r²SCAN+rVV10//rev-vdW-DF2 predicts that AlI3* → AlI2* + I*, Al/Cu-terminated θ-CuAl2(101) (remark: the same calculation in rev-vdW-DF2 missed its lab check; the top lies below the separated reactants or products) has an E_a from the adsorbed reactant of -0.01 eV and a transition-state energy relative to the gas-phase reactant of -2.16 eV.